Computed values

According to CCSD(T)//ωB97X-D3(BJ), the gas-phase dissociation GaCl2(OSiH3) → GaCl2 + SiH3O (remark: not checked against measurements) has a bond dissociation energy at 0 K of 4.58 eV.

At the CCSD(T)//ωB97X-D3(BJ) level, the reaction IrS(g) → Ir(g) + S(g) (remark: not checked against measurements; some of this molecule's thresholds have a large triples correction; includes a large, rough spin-orbit shift) shows a bond dissociation energy at 0 K of 4.22 eV.

At the r2SCAN-D4//ωB97X-D3(BJ) level, the gas-phase dissociation Si(NCO)4 → Si(NCO)3 + NCO (remark: not checked against measurements) shows a bond dissociation energy at 0 K of 5.07 eV.

At the ωB97M-V//ωB97X-D3(BJ) level, the gas-phase dissociation GaMe(NH2) → GaMe + NH2 (remark: not checked against measurements) shows a bond dissociation energy at 0 K of 2.05 eV.

According to ωB97M-V//ωB97X-D3(BJ), the gas-phase dissociation HMe-amd → CH3NC(CH3)NH + CH3 (parent molecule: N,N'-dimethylacetamidine) (remark: not checked against measurements) has a bond dissociation energy at 0 K of 3.36 eV.

At the B2GP-PLYP-D3(BJ)//ωB97X-D3(BJ) level, the gas-phase reaction (GaF₃)2 → 2 GaF₃ (remark: not checked against measurements) shows a bond dissociation energy at 0 K of 1.81 eV.

According to CCSD(T)//ωB97X-D3(BJ), the gas-phase dissociation TaMeCl → TaCl + CH3 (remark: not checked against measurements; includes a large, rough spin-orbit shift; a ground state's spin is unsure) has a bond dissociation energy at 0 K of 2.88 eV.

At the r2SCAN-D4//ωB97X-D3(BJ) level, the separation of gas-phase Sc(SH) into neutral Sc and SH fragments (remark: not checked against measurements; a ground state's spin is unsure) shows a bond dissociation energy at 0 K of 3.60 eV.